Simulation summary

| Formula | Case | Theory | Remark | Calculated band gap [eV] |
|---|---|---|---|---|
| SnS-structured monolayer GeSe | at +4% biaxial strain, relaxed from a polar start | HSE06 on r2SCAN+rVV10 geometries | not checked against measurements | 2.20 |